Computed values

According to DFT (r2SCAN), monoclinic ordered Sn0.5Si0.5SSe (space group C2, #5) (remark: without LO-TO splitting) has a highest zone-center phonon of 524 cm-1.